compound & symmetry & method & result \\
\hline
rhombohedral Rb$_2$GeSe$_2$O$_8$ & R-3m, No. 166 & SevenNet-l3i5 (machine-learned potential) & formation enthalpy -1.07 eV per atom \\
TlSe-type thallium indium ditelluride & - & LDA & shear modulus (VRH average) 17.77 GPa; polycrystalline Young's modulus (Hill) 45.02 GPa; elastic modulus C$_{11}$ 48.21 GPa; elastic modulus C$_{12}$ 21.60 GPa; elastic modulus C$_{13}$ 20.95 GPa; elastic modulus C$_{33}$ 68.89 GPa \\